DFT results

Pd14FeTi (space group P4/mmm) was studied in DFT-r2SCAN, where its electron occupation of the 3d subshell per titanium atom equals 2.6, its occupied Ti 3d band center relative to the Fermi level equals -2.71 eV, its electron occupation of the 3d subshell per iron atom equals 6.3, its occupied Fe 3d band center relative to the Fermi level equals -4.06 eV, its electron occupation of the 4d subshell per palladium atom equals 9.3 and its occupied Pd 4d band center relative to the Fermi level equals -2.72 eV.

TaIrBa2O6 (space group Fm-3m) was studied in DFT-r2SCAN, where its electron occupation of the 2p subshell per oxygen atom equals 5.0 and its mean energy of the filled oxygen 2p states measured from the valence band edge equals -4.20 eV.

Within DFT-r2SCAN, AgBiMoO5 (space group C2/c) is found to have an electron occupation of the 4d subshell per silver atom of 9.9, a mean energy of the filled silver 4d states measured from the valence band edge of -3.04 eV, an electron occupation of the 6s subshell per bismuth atom of 1.8, a mean energy of the filled bismuth 6s states measured from the valence band edge of -9.32 eV, an electron occupation of the 6p subshell per bismuth atom of 1.2 and a mean energy of the filled bismuth 6p states measured from the valence band edge of -5.37 eV.

LaYRhGe (space group Amm2) was studied in DFT-r2SCAN, where its electron occupation of the 5d subshell per lanthanum atom equals 2.2, its occupied La 5d band center relative to the Fermi level equals -2.28 eV, its electron occupation of the 4f subshell per lanthanum atom equals 0.2, its occupied La 4f band center relative to the Fermi level equals -1.90 eV, its electron occupation of the 4d subshell per yttrium atom equals 1.8 and its occupied Y 4d band center relative to the Fermi level equals -2.14 eV.

Within DFT-r2SCAN, Zn5RhZr6 (space group Immm) is found to have an electron occupation of the 4d subshell per zirconium atom of 3.4, an occupied Zr 4d band center relative to the Fermi level of -2.05 eV, an electron occupation of the 4d subshell per rhodium atom of 8.3, an occupied Rh 4d band center relative to the Fermi level of -3.24 eV, an electron occupation of the 3d subshell per zinc atom of 9.9 and an occupied Zn 3d band center relative to the Fermi level of -7.52 eV.

Within DFT-r2SCAN, InCuMg (space group P-62m) is found to have an electron occupation of the 3d subshell per copper atom of 9.8, an occupied Cu 3d band center relative to the Fermi level of -3.30 eV, an electron occupation of the 5s subshell per indium atom of 1.4, an occupied In 5s band center relative to the Fermi level of -5.80 eV, an electron occupation of the 5p subshell per indium atom of 3.0 and an occupied In 5p band center relative to the Fermi level of -3.17 eV.

Cu6ZnIn (space group P-6m2) was studied in DFT-r2SCAN, where its electron occupation of the 5p subshell per indium atom equals 3.0 and its occupied In 5p band center relative to the Fermi level equals -3.96 eV.

Ba2IrZn3Sn4 (space group P-4m2) was studied in DFT-r2SCAN, where its electron occupation of the 5s subshell per tin atom equals 1.7, its occupied Sn 5s band center relative to the Fermi level equals -7.45 eV, its electron occupation of the 5p subshell per tin atom equals 3.4 and its occupied Sn 5p band center relative to the Fermi level equals -2.76 eV.

InCu2Mg (space group P6_3/mmc) was studied in DFT-r2SCAN, where its electron occupation of the 3d subshell per copper atom equals 9.8, its occupied Cu 3d band center relative to the Fermi level equals -3.22 eV, its electron occupation of the 5s subshell per indium atom equals 1.5, its occupied In 5s band center relative to the Fermi level equals -5.86 eV, its electron occupation of the 5p subshell per indium atom equals 2.9 and its occupied In 5p band center relative to the Fermi level equals -3.09 eV.

C12H10N2O5Pb (space group Cc) was studied in r2SCAN+rVV10, where its electron occupation of the 6p subshell per lead atom equals 0.9, its mean energy of the filled lead 6p states measured from the valence band edge equals -2.86 eV, its electron occupation of the 2p subshell per carbon atom equals 2.7, its mean energy of the filled carbon 2p states measured from the valence band edge equals -4.98 eV, its electron occupation of the 2p subshell per oxygen atom equals 4.8 and its mean energy of the filled oxygen 2p states measured from the valence band edge equals -3.06 eV.

PdBiTe (space group Pmn2_1) was studied in r2SCAN+rVV10, where its electron occupation of the 6s subshell per bismuth atom equals 1.9, its occupied Bi 6s band center relative to the Fermi level equals -11.13 eV, its electron occupation of the 6p subshell per bismuth atom equals 3.0, its occupied Bi 6p band center relative to the Fermi level equals -3.23 eV, its electron occupation of the 4d subshell per palladium atom equals 9.2 and its occupied Pd 4d band center relative to the Fermi level equals -3.55 eV.

Within r2SCAN+rVV10, PtLa7Br12 (space group R-3) is found to have an electron occupation of the 5d subshell per lanthanum atom of 1.9, an occupied La 5d band center relative to the Fermi level of -3.29 eV, an electron occupation of the 4f subshell per lanthanum atom of 0.2, an occupied La 4f band center relative to the Fermi level of -3.19 eV, an electron occupation of the 5d subshell per platinum atom of 8.6 and an occupied Pt 5d band center relative to the Fermi level of -3.97 eV.

Within r2SCAN+U, Ce2KBr6 (space group C2/m) is found to have an electron occupation of the 3p subshell per potassium atom of 5.8, a mean energy of the filled potassium 3p states measured from the valence band edge of -16.11 eV, an electron occupation of the 5d subshell per cerium atom of 1.1, a mean energy of the filled cerium 5d states measured from the valence band edge of -5.60 eV, an electron occupation of the 4f subshell per cerium atom of 1.5 and a mean energy of the filled cerium 4f states measured from the valence band edge of -0.83 eV.

Co2SiP4O14 (space group C2/c) was studied in r2SCAN+U, where its electron occupation of the 2p subshell per oxygen atom equals 5.0 and its mean energy of the filled oxygen 2p states measured from the valence band edge equals -4.13 eV.

C30H48O2 (space group P-1) was studied in r2SCAN+rVV10, where its electron occupation of the 2p subshell per carbon atom equals 3.0, its mean energy of the filled carbon 2p states measured from the valence band edge equals -4.97 eV, its electron occupation of the 1s subshell per hydrogen atom equals 0.7, its mean energy of the filled hydrogen 1s states measured from the valence band edge equals -5.27 eV, its electron occupation of the 2p subshell per oxygen atom equals 4.3 and its mean energy of the filled oxygen 2p states measured from the valence band edge equals -5.06 eV.

SnSr2Ge2 (space group P4/mbm) was studied in DFT-r2SCAN, where its electron occupation of the 4p subshell per germanium atom equals 3.3 and its occupied Ge 4p band center relative to the Fermi level equals -1.98 eV.